DFT results

The (110) surface of Zr8N2O3 (space group C2/m) (5.5 Å film) was studied in HSE03 (remark: doubtful: it includes the strain energy of another functional's geometry), where its surface energy γ equals 1.96 J m⁻².
the LaScC (010) surface (space group No. 59) (d$_{slab}$ = 18.3 Å) was studied in HSE06 (remark: doubtful: it includes the strain energy of another functional's geometry), where its surface energy γ equals 0.90 J m⁻².
the ScNbB$_{3}$ (001) surface (space group No. 63) (d$_{slab}$ = 7.8 Å) was studied in r2SCAN+D3(BJ) (remark: doubtful: it includes the strain energy of another functional's geometry), where its surface energy γ equals 3.73 J m⁻².
the Ba$_{2}$IrPdIn$_{4}$ (010) surface (space group No. 38) (d$_{slab}$ = 4.5 Å) was studied in PBEsol, where its surface energy γ equals 0.86 J m⁻².
the Ag$_{3}$SeF$_{2}$ (010) surface (space group No. 71) (d$_{slab}$ = 7.7 Å) was studied in r2SCAN+SOC, where its surface energy γ equals 0.38 J m⁻².
Within optB88-vdW, the (010) surface of Sc6Au5Ga (space group Cmmm) (21.4 Å film) (remark: doubtful: it includes the strain energy of another functional's geometry) is found to have a surface energy γ of 1.41 J m⁻².
the RbO$_{8}$ (100) surface (space group No. 12) (d$_{slab}$ = 14.0 Å) was studied in PBEsol, where its surface energy γ equals 0.02 J m⁻².
Within HSE12, the MoNiAu$_{2}$ (110) surface (space group No. 99) (d$_{slab}$ = 3.9 Å) (remark: doubtful: it includes the strain energy of another functional's geometry) is found to have a surface energy γ of 1.53 J m⁻².